NbO<sub>2</sub>I, Br-for-I substitution in a sheet, dopant: Br, 25%
functional: MGGAC
calculated widest gap near the Fermi level: 1.495 eV
calculated gap between filled and empty levels: 1.495 eV